Computed values

| Crystal | Case | Method | Remark | Result |
|---|---|---|---|---|
| gaseous CuF(hfac) | name: fluoro(hexafluoroacetylacetonato)copper | G0W0@ωB97X-D3(BJ)//ωB97X-D3(BJ) | not checked against measurements | binding energy of occupied level 43 (counted from the highest, with levels of like energy grouped) 38.9 eV |
| gaseous CoF(iPr-amd) | name: (N,N'-diisopropylacetamidinato)fluorocobalt | G0W0@ωB97X-D3(BJ)//ωB97X-D3(BJ) | not checked against measurements | binding energy of occupied level 43 (counted from the highest, with levels of like energy grouped) 17.0 eV; binding energy of occupied level 44 (counted from the highest, with levels of like energy grouped) 17.7 eV; binding energy of occupied level 45 (counted from the highest, with levels of like energy grouped) 19.0 eV; binding energy of occupied level 46 (counted from the highest, with levels of like energy grouped) 20.4 eV; binding energy of occupied level 47 (counted from the highest, with levels of like energy grouped) 22.5 eV; binding energy of occupied level 48 (counted from the highest, with levels of like energy grouped) 23.8 eV |